Computed values

CdSe2 (space group Fm-3m) was studied in r²SCAN, where its volume equals 24.7 Å³ per atom. monoclinic InSe was studied in optB86b-vdW (remark: doubtful: it includes the strain energy of another functional's geometry), where its energy relative to the P63/mmc structure equals 1.87 meV/atom.